Computed values

LAK on r2SCAN geometries gives an In atom (bonded to 5 O at 2.07 to 2.20 Å) in amorphous In-Ga-Zn oxide (In:Ga:Zn = 2:1:2) (defect-free, quenched sample 4) (remark: such values missed their lab check, which had only other elements; a learned potential made the glass) a quadrupole coupling constant C_Q of ¹¹⁵In of -135 MHz.

r2SCAN ΔSCF on r2SCAN+rVV10 geometries gives a C atom (in C5H9N2, which has no bond to the surface; bonded to 3 H and N; one of 2 alike) of reacted 1,3-dimethylimidazol-2-ylidene (turned into C5H9N2 (with H from the slab, with no bond to the surface)) on TiN(111) with a mixed O/OH termination (O:OH = 2:1) filling all sites of the next N layer (adsorbate coverage of 1.08 per nm²) (remark: not checked against measurements; an idealized termination; other products may be lower) an initial-state part of the C 1s shift (relative to C bonded to 3 H and N in gaseous IMe, after adding the adsorbate-free surface's work function) of 1.61 eV.